Relaxed structures from a DFT study of these cases:
- the reaction Sn* + F* + H2O(g) → Sn(OH)* + HF(g) at a top Sn atom (originally bonded to 6 F) on SnF4(001)
- the reaction Sn(OH)* + 3 F* → Sn vacancy + SnF3(OH)(g) at a top Sn atom (originally bonded to 6 F) on SnF4(001)
- the reaction Sn* + 4 F* → Sn vacancy + SnF4(g) at a top Sn atom (originally bonded to 6 F) on SnF4(001)
- the reaction Sn* + 4 F* + H2O(g) → Sn vacancy + SnF3(OH)(g) + HF(g) at a top Sn atom (originally bonded to 6 F) on SnF4(001)
- the etch reaction SnF4(s) + H2O(g) → SnF3(OH)(g) + HF(g) of bulk SnF4 (I4/mmm)
- a top Sn atom (originally bonded to 6 F) carrying 1 OH (the surface has 1 F fewer) on SnF4(001)

They can include metastable forms and reference structures, such as a clean host or a free molecule. Learned potentials proposed many of the starting structures, and made any amorphous part.

A slab (F119HOSn30), relaxed in r2SCAN+rVV10 with the first 40 atoms held:
151
Lattice="12.8433 0 0 0.0001 12.8432 0 0 0 30" pbc="T T F"
F 6.421 -0.001 6
F 2.568 1.284 6
F 11.558 2.568 6
F 7.705 3.852 6
F 3.853 5.136 6
F 0 6.421 6
F 8.99 7.705 6
F 5.137 8.99 6
F 1.284 10.274 6
F 10.274 11.558 6
Sn 6.421 -0.001 7.871
F 4.495 0.642 7.851
F 10.916 0.641 7.852
Sn 2.568 1.284 7.872
F 0.641 1.926 7.852
F 7.064 1.926 7.851
Sn 11.558 2.568 7.872
F 3.21 3.21 7.852
F 9.632 3.211 7.852
Sn 7.705 3.852 7.872
F 5.779 4.495 7.852
F 12.201 4.494 7.852
Sn 3.852 5.137 7.872
F 1.926 5.779 7.852
F 8.348 5.779 7.852
Sn -0.001 6.421 7.871
F 4.495 7.063 7.851
F 10.916 7.063 7.852
Sn 8.99 7.705 7.872
F 0.642 8.347 7.852
F 7.063 8.348 7.852
Sn 5.137 8.989 7.872
F 3.21 9.632 7.852
F 9.633 9.632 7.852
Sn 1.284 10.274 7.872
F 5.779 10.916 7.852
F 12.201 10.916 7.852
Sn 10.274 11.558 7.872
F 1.927 12.2 7.852
F 8.348 12.2 7.852
F 8.983 1.285 9.726
F 0.004 -0.001 9.816
F 6.43 0.007 9.762
F 2.571 1.286 9.761
F 5.15 2.563 9.817
F 11.548 2.561 9.762
F 1.283 3.85 9.82
F 7.707 3.84 9.762
F 3.854 5.132 9.761
F 10.271 5.133 9.827
F 6.42 6.414 9.834
F 12.841 6.42 9.761
F 2.569 7.704 9.822
F 8.989 7.707 9.761
F 5.138 8.99 9.761
F 11.558 8.995 9.821
F 1.284 10.276 9.761
F 7.707 10.279 9.83
F 3.857 11.564 9.834
F 10.27 11.569 9.762
Sn 9 1.28 11.611
F 4.511 0.639 11.718
F 10.911 0.642 11.677
F 0.631 1.929 11.708
F 7.079 1.919 11.726
Sn 5.136 2.569 11.705
F 3.211 3.208 11.705
F 9.624 3.201 11.688
Sn 1.283 3.854 11.71
F 5.791 4.488 11.717
F 12.196 4.486 11.704
Sn 10.273 5.138 11.718
F 1.922 5.78 11.708
F 8.349 5.779 11.711
Sn 6.422 6.421 11.725
F 4.496 7.068 11.716
F 10.91 7.066 11.707
Sn 2.569 7.706 11.712
F 0.641 8.349 11.707
F 7.063 8.347 11.712
Sn 11.559 8.989 11.712
F 3.214 9.632 11.711
F 9.633 9.634 11.711
Sn 7.706 10.272 11.72
F 5.782 10.915 11.712
F 12.19 10.922 11.71
Sn 3.857 11.557 11.724
F 1.929 12.205 11.711
F 8.346 12.212 11.692
Sn 0.005 12.841 11.706
F 9.019 1.276 13.52
F 12.817 0.009 13.593
F 5.154 2.563 13.592
F 1.276 3.85 13.598
F 10.293 5.135 13.603
F 6.408 6.434 13.613
F 2.565 7.712 13.601
F 11.552 8.991 13.6
F 7.723 10.256 13.606
F 3.836 11.56 13.611
F 2.563 1.292 13.658
F 11.514 2.571 13.694
F 7.764 3.932 13.719
F 3.843 5.137 13.656
F 12.827 6.423 13.666
F 8.966 7.669 13.702
F 5.147 9.039 13.696
F 1.277 10.28 13.657
F 10.232 11.579 13.692
F 6.418 12.738 13.724
H 7.843 1.663 14.519
O 7.351 1.828 15.36
Sn 2.55 1.297 15.549
F 0.602 1.867 15.548
Sn 3.839 5.154 15.547
F 4.528 7.065 15.549
Sn 1.267 10.283 15.548
F 12.205 10.985 15.545
Sn 6.41 0.034 15.628
F 4.495 0.72 15.575
F 10.772 0.681 15.587
Sn 11.54 2.574 15.585
F 3.145 3.241 15.568
Sn 7.676 3.829 15.624
F 5.733 4.433 15.572
F 12.274 4.471 15.595
F 1.929 5.838 15.559
Sn 12.828 6.425 15.557
F 10.88 6.991 15.59
Sn 8.969 7.69 15.592
F 0.579 8.37 15.562
F 7.071 8.419 15.609
Sn 5.126 9.013 15.587
F 3.179 9.599 15.584
F 9.7 9.591 15.581
Sn 10.25 11.547 15.583
F 1.959 12.194 15.565
F 9.681 3.372 15.663
F 8.249 5.793 15.681
F 5.693 10.962 15.691
F 8.285 12.035 15.667
F 2.537 1.3 17.42
F 3.834 5.166 17.419
F 0 6.441 17.428
F 1.25 10.286 17.419
F 6.358 0.118 17.499
F 11.597 2.532 17.455
F 7.588 3.795 17.496
F 8.995 7.734 17.463
F 5.098 8.945 17.456
F 10.322 11.542 17.453

A slab (F119HOSn30), relaxed in r2SCAN+rVV10 with the first 40 atoms held:
151
Lattice="12.8433 0 0 0.0001 12.8432 0 0 0 30" pbc="T T F"
F 6.421 -0.001 6
F 2.568 1.284 6
F 11.558 2.568 6
F 7.705 3.852 6
F 3.853 5.136 6
F 0 6.421 6
F 8.99 7.705 6
F 5.137 8.99 6
F 1.284 10.274 6
F 10.274 11.558 6
Sn 6.421 -0.001 7.871
F 4.495 0.642 7.851
F 10.916 0.641 7.852
Sn 2.568 1.284 7.872
F 0.641 1.926 7.852
F 7.064 1.926 7.851
Sn 11.558 2.568 7.872
F 3.21 3.21 7.852
F 9.632 3.211 7.852
Sn 7.705 3.852 7.872
F 5.779 4.495 7.852
F 12.201 4.494 7.852
Sn 3.852 5.137 7.872
F 1.926 5.779 7.852
F 8.348 5.779 7.852
Sn -0.001 6.421 7.871
F 4.495 7.063 7.851
F 10.916 7.063 7.852
Sn 8.99 7.705 7.872
F 0.642 8.347 7.852
F 7.063 8.348 7.852
Sn 5.137 8.989 7.872
F 3.21 9.632 7.852
F 9.633 9.632 7.852
Sn 1.284 10.274 7.872
F 5.779 10.916 7.852
F 12.201 10.916 7.852
Sn 10.274 11.558 7.872
F 1.927 12.2 7.852
F 8.348 12.2 7.852
F 5.144 2.567 9.727
F 0.001 0.002 9.821
F 6.419 0.011 9.762
F 2.578 1.29 9.762
F 8.976 1.288 9.819
F 11.555 2.566 9.761
F 7.697 3.845 9.762
F 1.28 3.853 9.816
F 3.857 5.126 9.762
F 10.271 5.132 9.834
F 0 6.419 9.761
F 6.419 6.417 9.83
F 2.57 7.7 9.821
F 8.989 7.705 9.761
F 5.137 8.989 9.76
F 11.557 8.99 9.823
F 1.286 10.275 9.761
F 7.707 10.281 9.835
F 3.856 11.562 9.828
F 10.273 11.563 9.761
Sn 5.128 2.572 11.611
F 10.916 0.644 11.706
F 4.503 0.651 11.689
Sn 8.991 1.283 11.708
F 0.653 1.923 11.708
F 7.047 1.932 11.725
F 3.215 3.209 11.676
F 9.618 3.212 11.715
Sn 1.279 3.854 11.707
F 5.779 4.483 11.691
F 12.198 4.49 11.712
Sn 10.27 5.138 11.725
F 1.936 5.774 11.709
F 8.345 5.78 11.71
Sn 6.422 6.422 11.721
F 4.494 7.062 11.712
F 10.914 7.063 11.712
Sn 2.568 7.706 11.712
F 0.642 8.346 11.707
F 7.063 8.348 11.712
Sn 11.559 8.989 11.713
F 3.217 9.629 11.708
F 9.632 9.627 11.716
Sn 7.705 10.274 11.726
F 5.779 10.916 11.712
F 12.205 10.915 11.708
Sn 3.854 11.557 11.719
F 1.93 12.209 11.704
F 8.338 12.206 11.718
Sn 0.001 12.841 11.711
F 5.105 2.58 13.521
F 0.008 0.001 13.599
F 8.973 1.29 13.595
F 1.31 3.843 13.593
F 10.289 5.133 13.612
F 6.405 6.437 13.606
F 2.574 7.704 13.6
F 11.563 8.983 13.601
F 7.72 10.261 13.613
F 3.833 11.559 13.604
F 2.613 1.281 13.696
F 11.564 2.559 13.661
F 7.711 3.952 13.724
F 3.889 5.119 13.692
F 0.008 6.414 13.659
F 8.98 7.659 13.696
F 5.16 9.026 13.702
F 1.299 10.272 13.668
F 10.285 11.559 13.658
F 6.363 12.764 13.722
H 6.264 2.194 14.532
O 6.766 2.026 15.367
Sn 0.016 6.411 15.55
Sn 10.287 11.541 15.55
Sn 6.45 0.023 15.627
F 10.987 0.61 15.57
Sn 2.587 1.278 15.587
F 0.683 1.989 15.55
Sn 11.576 2.555 15.553
F 9.631 3.127 15.582
F 3.36 3.169 15.588
Sn 7.716 3.818 15.629
F 12.162 4.502 15.566
Sn 3.876 5.148 15.584
F 1.92 5.705 15.552
F 4.421 7.106 15.58
F 10.949 7.1 15.583
Sn 9 7.682 15.586
F 0.707 8.323 15.565
F 7.055 8.275 15.609
Sn 5.158 9.005 15.593
F 9.597 9.631 15.551
F 3.247 9.706 15.591
Sn 1.298 10.27 15.559
F 12.197 10.854 15.563
F 1.849 12.225 15.597
F 8.394 12.263 15.574
F 4.444 0.472 15.665
F 5.842 4.664 15.66
F 8.435 5.734 15.688
F 5.881 10.901 15.682
F 11.595 2.551 17.424
F 0.029 6.409 17.421
F 1.284 10.255 17.431
F 10.294 11.531 17.421
F 6.539 0.055 17.498
F 2.53 1.32 17.457
F 7.762 3.74 17.501
F 3.81 5.153 17.453
F 9.029 7.749 17.456
F 5.131 8.958 17.463

A slab (F119HOSn30), relaxed in r2SCAN+rVV10 with the first 40 atoms held:
151
Lattice="12.8433 0 0 0.0001 12.8432 0 0 0 30" pbc="T T F"
F 6.421 -0.001 6
F 2.568 1.284 6
F 11.558 2.568 6
F 7.705 3.852 6
F 3.853 5.136 6
F 0 6.421 6
F 8.99 7.705 6
F 5.137 8.99 6
F 1.284 10.274 6
F 10.274 11.558 6
Sn 6.421 -0.001 7.871
F 4.495 0.642 7.851
F 10.916 0.641 7.852
Sn 2.568 1.284 7.872
F 0.641 1.926 7.852
F 7.064 1.926 7.851
Sn 11.558 2.568 7.872
F 3.21 3.21 7.852
F 9.632 3.211 7.852
Sn 7.705 3.852 7.872
F 5.779 4.495 7.852
F 12.201 4.494 7.852
Sn 3.852 5.137 7.872
F 1.926 5.779 7.852
F 8.348 5.779 7.852
Sn -0.001 6.421 7.871
F 4.495 7.063 7.851
F 10.916 7.063 7.852
Sn 8.99 7.705 7.872
F 0.642 8.347 7.852
F 7.063 8.348 7.852
Sn 5.137 8.989 7.872
F 3.21 9.632 7.852
F 9.633 9.632 7.852
Sn 1.284 10.274 7.872
F 5.779 10.916 7.852
F 12.201 10.916 7.852
Sn 10.274 11.558 7.872
F 1.927 12.2 7.852
F 8.348 12.2 7.852
F 6.421 0 9.761
F 2.57 1.283 9.761
F 8.985 1.283 9.822
F 5.14 2.564 9.815
F 11.557 2.568 9.761
F 1.283 3.853 9.811
F 7.705 3.851 9.761
F 3.852 5.135 9.761
F 10.274 5.137 9.814
F -0.001 6.421 9.761
F 6.422 6.421 9.813
F 2.568 7.705 9.812
F 8.991 7.707 9.761
F 5.137 8.991 9.761
F 11.559 8.991 9.814
F 1.285 10.274 9.761
F 7.704 10.279 9.823
F 3.858 11.56 9.816
F 10.273 11.559 9.761
F 12.842 12.842 9.812
Sn -0.001 0 11.702
F 4.502 0.639 11.715
F 10.917 0.64 11.705
Sn 8.99 1.284 11.712
F 0.636 1.928 11.698
F 7.062 1.923 11.719
Sn 5.137 2.569 11.705
F 3.209 3.211 11.698
F 9.636 3.211 11.704
Sn 1.283 3.852 11.701
F 5.78 4.495 11.702
F 12.201 4.495 11.704
Sn 10.274 5.137 11.704
F 1.924 5.779 11.701
F 8.35 5.785 11.702
Sn 6.421 6.422 11.703
F 4.493 7.058 11.698
F 10.917 7.064 11.704
Sn 2.569 7.705 11.702
F 0.642 8.346 11.702
F 7.064 8.347 11.703
Sn 11.559 8.99 11.704
F 3.212 9.63 11.701
F 9.634 9.635 11.705
Sn 7.706 10.275 11.713
F 5.78 10.92 11.72
F 12.198 10.918 11.705
Sn 3.853 11.558 11.705
F 1.925 12.2 11.697
F 8.345 12.202 11.718
F 0.001 0.001 13.593
F 2.544 1.288 13.624
F 9.007 1.292 13.601
F 5.124 2.578 13.594
F 1.284 3.851 13.592
F 7.718 3.874 13.633
F 3.843 5.145 13.642
F 10.281 5.138 13.594
F 6.42 6.421 13.593
F 2.564 7.704 13.593
F 8.992 7.707 13.65
F 5.132 8.96 13.637
F 11.56 8.988 13.594
F 1.28 10.271 13.636
F 7.714 10.26 13.602
F 3.837 11.557 13.594
F 11.569 2.566 13.656
F 0.003 6.419 13.65
F 10.273 11.563 13.66
F 6.443 12.836 13.706
F 4.476 0.648 15.543
Sn 2.559 1.283 15.513
F 7.073 1.946 15.522
Sn 11.555 2.571 15.545
F 3.194 3.209 15.544
Sn 7.706 3.858 15.523
F 5.778 4.5 15.539
Sn 3.851 5.132 15.531
Sn 0 6.421 15.539
Sn 8.991 7.708 15.539
Sn 5.136 8.984 15.528
F 3.207 9.625 15.544
Sn 1.285 10.271 15.526
F 5.773 10.896 15.522
Sn 10.279 11.559 15.55
F 1.917 12.202 15.55
F 10.922 0.643 15.573
F 0.641 1.924 15.584
F 9.637 3.225 15.562
F 12.21 4.493 15.562
F 1.928 5.783 15.569
F 8.352 5.783 15.559
F 4.49 7.057 15.575
F 10.917 7.061 15.561
F 0.639 8.348 15.56
F 7.06 8.336 15.566
F 9.638 9.632 15.566
F 12.206 10.914 15.552
F 8.362 12.2 15.597
Sn 6.427 12.841 15.597
F 2.62 1.263 17.392
F 11.556 2.575 17.417
F 7.689 3.86 17.397
F 3.862 5.093 17.404
F 12.841 6.424 17.411
F 8.993 7.708 17.412
F 5.122 9.002 17.402
F 1.297 10.281 17.399
F 10.31 11.548 17.422
O 6.476 12.831 17.51
H 5.63 0.238 17.904
